With rev-vdW-DF2, we obtain for WOF4 adsorbed on Si-terminated tetragonal WSi2(112) precovered with 6.4 Cl per nm² (1.24 nm² cell) (remark: the surface itself rearranges; the layer has a lower arrangement that the search missed; may include a further rebuilding of the surface) a d_max(W-F) within the adsorbate of 1.89 Å and a length of the W–O bond in the adsorbed state of 1.69 Å.